Calculated properties

With PBEsol + non-self-consistent spin-orbit coupling on rescaled r²SCAN geometries, we obtain for a freestanding [100]-oriented nanowire, 0.79 nm in diameter, of orthorhombic RhSi (Pnma) (20 atoms/cell, cell formula Rh10Si10) (remark: partly reconstructed from the ideal cut) a density of states at the Fermi level (broadened, with the Fermi level inside its gap) of 0.146 states/(eV atom).

With r²SCAN on PBEsol geometries, we obtain for Ni randomly substituted for Al in cubic Ni3Al (Pm-3m) (12% of Al sites or 2.9 defects per 100 total sites, initial magnetic moments parallel) (remark: any ferromagnetism of this host is weak, and may not be real; this functional tends to overestimate metals' moments) a density of states at the Fermi level of 0.64 states/(eV atom).